{"compound": "amorphous Al2O3 film surface with an areal OH density of 7.2/nm²", "system": "reaction O-[C3H9Si]* + HfCl4 → O-HfCl3* + [C3H9Si]Cl at a full inhibitor layer of (dimethylamino)trimethylsilane (bound by SiMe3(NMe2) + H* → SiC3H9* + C2H7N; 2.7 per nm²), less one molecule per cell,, 1.11 nm² surface unit cell, gas-phase pressure of 10 Pa", "method": "transition-state theory on ωB97M-V//r²SCAN+rVV10", "remark": "not checked against measurements; one patch of a glass that a learned potential made; the slab has a lower form; with estimated vibrations", "log10 of the net rate per site in s⁻¹ at 150 °C, ignoring competing reactions": -7.3, "log10 of the net rate per site in s⁻¹ at 250 °C, ignoring competing reactions": -3.4, "log10 of the net rate per site in s⁻¹ at 350 °C, ignoring competing reactions": -0.7}
{"compound": "NH2/NH-terminated amorphous Si3N4 (4.3 NH2/nm², 4.3 NH/nm²)", "system": "reaction N-H* + MoO2(acac)2 → N-MoO(OH)(acac)2* (MoO2(acac)2 = bis(acetylacetonato)dioxomolybdenum), 2.33 nm² surface unit cell, gas-phase pressure of 10 Pa", "method": "transition-state theory on rev-vdW-DF2//r²SCAN+rVV10", "remark": "this method missed its lab check on sticking probabilities; its edge-sharing tetrahedra may be unusually reactive; one patch of a glass that a learned potential made; the product can fall back, so it assumes a further step that takes 1 s; the slab has a lower form; with estimated vibrations", "log10 of the net rate per site in s⁻¹ at 150 °C, ignoring competing reactions": -9.3, "log10 of the net rate per site in s⁻¹ at 250 °C, ignoring competing reactions": -10.6, "log10 of the net rate per site in s⁻¹ at 350 °C, ignoring competing reactions": -11.5, "log10 of the net rate per site in s⁻¹ at 450 °C, ignoring competing reactions": -12.1}
{"compound": "clean Cu(111) surface", "system": "reaction MoOF4 → MoOF3* + F*, 0.88 nm² surface unit cell, gas-phase pressure of 10 Pa", "method": "transition-state theory on rev-vdW-DF2//r²SCAN+rVV10", "remark": "this method missed its lab check on sticking probabilities; the product can fall back, so it assumes a further step that takes 1 s; the saddle may be that of another motion", "log10 of the net rate per site in s⁻¹ at 150 °C, ignoring competing reactions": -13.4, "log10 of the net rate per site in s⁻¹ at 250 °C, ignoring competing reactions": -13.2, "log10 of the net rate per site in s⁻¹ at 350 °C, ignoring competing reactions": -13.0, "log10 of the net rate per site in s⁻¹ at 450 °C, ignoring competing reactions": -12.9}
{"compound": "amorphous HfO2 with 6.7 OH per nm²", "system": "reaction O-H* + HfCp(NMe2)3 → O-Hf(C5H5)(NMe2)2* + HNMe2 (HfCp(NMe2)3 = (cyclopentadienyl)tris(dimethylamido)hafnium) at a full inhibitor layer of hexanethiol (bound by HexSH + OH* → C6H13S* + H2O; 4.2 per nm²), less one molecule per cell,, 1.19 nm² cell, gas at 10 Pa", "method": "transition-state theory on optB88-vdW//r²SCAN+rVV10", "remark": "not checked against measurements; a surface atom is drawn up, over an unknown barrier; an unconfirmed saddle; one patch of a glass that a learned potential made; with estimated vibrations", "log10 of the net rate per site in s⁻¹ at 150 °C, ignoring competing reactions": -13.5, "log10 of the net rate per site in s⁻¹ at 250 °C, ignoring competing reactions": -12.3, "log10 of the net rate per site in s⁻¹ at 350 °C, ignoring competing reactions": -11.5}
{"compound": "amorphous SiO2 film surface with an areal OH density of 4.1/nm²", "system": "reaction O-H* + Ru(PhEt)(Et-chd) → O-Ru(PhEt)(Et-chd·H)* (Ru(PhEt)(Et-chd) = (1-ethyl-1,4-cyclohexadiene)(ethylbenzene)ruthenium) at a full inhibitor layer of bis(dimethylamino)dimethylsilane (bound by SiMe2(NMe2)2 + H* → SiC4H12N* + C2H7N; 2.1 per nm²), 1.45 nm² surface unit cell, gas-phase pressure of 10 Pa", "method": "transition-state theory on HSE06-D3(BJ)//r²SCAN+rVV10", "remark": "not checked against measurements; a structure isn't fully relaxed; from a constrained structure, not a true saddle; includes a rearrangement of the surface; one patch of a glass that a learned potential made; the final products' energy is unknown; the slab has a lower form; with estimated vibrations", "log10 of the net rate per site in s⁻¹ at 150 °C, ignoring competing reactions": -42.5, "log10 of the net rate per site in s⁻¹ at 250 °C, ignoring competing reactions": -34.8, "log10 of the net rate per site in s⁻¹ at 350 °C, ignoring competing reactions": -29.6}
{"compound": "amorphous TiO2 with 4.1 OH per nm²", "system": "reaction [C5H5N]H* + Ru(EtCp)2 → [C5H5N]Ru(EtCp)* + EtCpH (Ru(EtCp)2 = bis(ethylcyclopentadienyl)ruthenium) at a full inhibitor layer of pyridine (bound by pyridine + H* → C5H6N*; 1.4 per nm²), 1.46 nm² cell, gas at 10 Pa", "method": "transition-state theory on HSE06-D3(BJ)//r²SCAN+rVV10", "remark": "not checked against measurements; one patch of a glass that a learned potential made; the reference layer relaxed to a lower form; with estimated vibrations", "log10 of the net rate per site in s⁻¹ at 150 °C, ignoring competing reactions": -23.6, "log10 of the net rate per site in s⁻¹ at 250 °C, ignoring competing reactions": -19.4, "log10 of the net rate per site in s⁻¹ at 350 °C, ignoring competing reactions": -16.6}
{"compound": "clean TiN(100)", "system": "reaction [C2H3O2]* + Ru(EtCp)2 → EtCp* + [C2H3O2]Ru(EtCp)* (Ru(EtCp)2 = bis(ethylcyclopentadienyl)ruthenium) at a full inhibitor layer of acetic acid (bound by AcOH → C2H3O2* + ½ H2; 5.6 per nm²), 1.78 nm² surface unit cell, gas-phase pressure of 10 Pa", "method": "transition-state theory on optB88-vdW//r²SCAN+rVV10", "remark": "not checked against measurements; from a constrained structure, not a true saddle; the final products' energy is unknown; with estimated vibrations", "log10 of the net rate per site in s⁻¹ at 150 °C, ignoring competing reactions": -51.2, "log10 of the net rate per site in s⁻¹ at 250 °C, ignoring competing reactions": -41.6, "log10 of the net rate per site in s⁻¹ at 350 °C, ignoring competing reactions": -35.0}
{"compound": "clean Ru(0001) surface", "system": "reaction HfCp(NMe2)3 → Hf(C5H5)(NMe2)2* + NMe2* (HfCp(NMe2)3 = (cyclopentadienyl)tris(dimethylamido)hafnium) at a full inhibitor layer of butanethiol (bound by BuSH → C4H9S* + ½ H2; 5.7 per nm²), 1.57 nm² surface unit cell, gas-phase pressure of 10 Pa", "method": "transition-state theory on r²SCAN+rVV10", "remark": "not checked against measurements; a surface atom is drawn up, over an unknown barrier; from a constrained structure, not a true saddle; the final products' energy is unknown; the inhibitors move aside, over an unknown barrier; with estimated vibrations", "log10 of the net rate per site in s⁻¹ at 150 °C, ignoring competing reactions": -95.2, "log10 of the net rate per site in s⁻¹ at 250 °C, ignoring competing reactions": -78.3, "log10 of the net rate per site in s⁻¹ at 350 °C, ignoring competing reactions": -66.8}
{"compound": "bare Mo(110)", "system": "reaction Mo(PhEt)2 → Mo(PhEt)* + PhEt* (Mo(PhEt)2 = bis(ethylbenzene)molybdenum) at a full inhibitor layer of butanethiol (bound by BuSH → C4H9S* + ½ H2; 5.9 per nm²), 1.54 nm² cell, gas at 10 Pa", "method": "transition-state theory on optB88-vdW//r²SCAN+rVV10", "remark": "not checked against measurements; a structure isn't fully relaxed; a surface atom is drawn up, over an unknown barrier; from a constrained structure, not a true saddle; the final products' energy is unknown; the top may be a constrained point on the way into the layer; with estimated vibrations", "log10 of the net rate per site in s⁻¹ at 150 °C, ignoring competing reactions": -101.5, "log10 of the net rate per site in s⁻¹ at 250 °C, ignoring competing reactions": -82.5, "log10 of the net rate per site in s⁻¹ at 350 °C, ignoring competing reactions": -69.6}
{"compound": "clean W(110) surface", "system": "reaction [C2H3O2]* + Mo(NtBu)2(NMe2)2 → NMe2* + [C2H3O2]Mo(NtBu)2(NMe2)* (Mo(NtBu)2(NMe2)2 = bis(tert-butylimido)bis(dimethylamido)molybdenum) at a full inhibitor layer of acetic acid (bound by AcOH → C2H3O2* + ½ H2; 7.4 per nm²), less one molecule per cell,, 1.48 nm² surface unit cell, gas-phase pressure of 10 Pa", "method": "transition-state theory on rev-vdW-DF2//r²SCAN+rVV10", "remark": "not checked against measurements; from a constrained structure, not a true saddle; the final products' energy is unknown; with estimated vibrations", "log10 of the net rate per site in s⁻¹ at 150 °C, ignoring competing reactions": -62.5, "log10 of the net rate per site in s⁻¹ at 250 °C, ignoring competing reactions": -51.8, "log10 of the net rate per site in s⁻¹ at 350 °C, ignoring competing reactions": -44.5}
{"compound": "H-capped silicon (100)-(2×1) surface, one H on each atom of the dimers", "system": "reaction RuCp2 → Ru(C5H5)* + C5H5* (with further changes of bonds, opening one of the surface's Si-Si bonds; RuCp2 = bis(cyclopentadienyl)ruthenium), 1.18 nm² surface unit cell, gas-phase pressure of 10 Pa", "method": "transition-state theory on HSE06-D3(BJ)//r²SCAN+rVV10", "remark": "r2SCAN+rVV10 missed its lab check on sticking probabilities; a higher saddle may lie on the way; other bonds change too; the product can fall back, so it assumes a further step that takes 1 s; the saddle covers only part of the step; with estimated vibrations", "log10 of the net rate per site in s⁻¹ at 150 °C, ignoring competing reactions": -33.9, "log10 of the net rate per site in s⁻¹ at 250 °C, ignoring competing reactions": -29.8, "log10 of the net rate per site in s⁻¹ at 350 °C, ignoring competing reactions": -27.1, "log10 of the net rate per site in s⁻¹ at 450 °C, ignoring competing reactions": -25.0}
{"compound": "clean C54-TiSi2(001)", "system": "reaction Ru(acac)2(CO)2 → Ru(acac)(CO)2* + acac* (with further changes of bonds; Ru(acac)2(CO)2 = bis(acetylacetonato)dicarbonylruthenium), 1.57 nm² surface unit cell, gas-phase pressure of 10 Pa", "method": "transition-state theory on rev-vdW-DF2//r²SCAN+rVV10", "remark": "this method missed its lab check on sticking probabilities; a higher saddle may lie on the way; a lower, reacted state exists; crowded by its periodic images; includes a rearrangement of the surface; its electronic state is in doubt; other bonds change too; the adsorbed molecule has a nearly broken bond; the product can fall back, so it assumes a further step that takes 1 s; the slab has a lower form", "log10 of the net rate per site in s⁻¹ at 150 °C, ignoring competing reactions": -0.7, "log10 of the net rate per site in s⁻¹ at 250 °C, ignoring competing reactions": -0.4, "log10 of the net rate per site in s⁻¹ at 350 °C, ignoring competing reactions": -0.2, "log10 of the net rate per site in s⁻¹ at 450 °C, ignoring competing reactions": -0.1}